Simulation summary

compound & method & remark & energy of reaction with all species adsorbed separately [eV] \\
\hline
the reaction CH3CHCHC* → CH3CCHC* + H* on Ir(100) & rev-vdW-DF2 & not checked against measurements & -0.19 \\